Calculated properties

r²SCAN+rVV10 predicts that Ca2Sn2Bi [P4/mbm] has a hyperbolic bandwidth of 0.00 eV and an average imaginary part of the interband relative permittivity (800–2500 nm) of 26. r2SCAN meta-GGA gives NiAl5 [P4/mmm, No. 123] a hyperbolic bandwidth of 0.00 eV and an average imaginary part of the interband relative permittivity (800–2500 nm) of 90. r2SCAN meta-GGA predicts that La2Pt9Ga [Cmmm, No. 65] has a hyperbolic bandwidth of 0.00 eV and an average imaginary part of the interband relative permittivity (800–2500 nm) of 47. r2SCAN meta-GGA gives LaSc2Cu [P4/mmm, No. 123] a hyperbolic bandwidth of 0.00 eV and an average imaginary part of the interband relative permittivity (800–2500 nm) of 34. r2SCAN meta-GGA gives Au2SbTe [R-3m, No. 166] a hyperbolic bandwidth of 0.00 eV and an average imaginary part of the interband relative permittivity (800–2500 nm) of 39. r²SCAN+rVV10 gives BiSnTe2 [Cmcm] a hyperbolic bandwidth of 0.00 eV and an average imaginary part of the interband relative permittivity (800–2500 nm) of 47. r2SCAN meta-GGA gives Au2Zn2Al [Pmmn, No. 59] a hyperbolic bandwidth of 0.00 eV and an average imaginary part of the interband relative permittivity (800–2500 nm) of 37. r2SCAN meta-GGA gives CaLa2Pd4Ga2 [C2/m] a hyperbolic bandwidth of 0.00 eV and an average imaginary part of the interband relative permittivity (800–2500 nm) of 39. r2SCAN meta-GGA predicts that ZrNbW14 [Cmmm] has a hyperbolic bandwidth of 0.00 eV and an average imaginary part of the interband relative permittivity (800–2500 nm) of 34. r2SCAN meta-GGA predicts that Mg2Rh [Pnma, No. 62] has a hyperbolic bandwidth of 0.00 eV and an average imaginary part of the interband relative permittivity (800–2500 nm) of 30. r2SCAN meta-GGA gives SrPd2Ag4 [I4/mmm, No. 139] a hyperbolic bandwidth of 0.00 eV and an average imaginary part of the interband relative permittivity (800–2500 nm) of 34. r2SCAN meta-GGA gives Ni12As5 [I4/m, No. 87] a hyperbolic bandwidth of 0.00 eV and an average imaginary part of the interband relative permittivity (800–2500 nm) of 40. r2SCAN meta-GGA predicts that Mg4IrPt3 [P4/mmm] has a hyperbolic bandwidth of 0.00 eV and an average imaginary part of the interband relative permittivity (800–2500 nm) of 43. r2SCAN meta-GGA gives Hf4PdGa [I422] a hyperbolic bandwidth of 0.00 eV and an average imaginary part of the interband relative permittivity (800–2500 nm) of 55. r2SCAN meta-GGA predicts that Mg8Ag2In [Imm2, No. 44] has a hyperbolic bandwidth of 0.00 eV and an average imaginary part of the interband relative permittivity (800–2500 nm) of 59. r2SCAN meta-GGA gives LaPd3Al2 [Cmcm, No. 63] a hyperbolic bandwidth of 0.00 eV and an average imaginary part of the interband relative permittivity (800–2500 nm) of 42.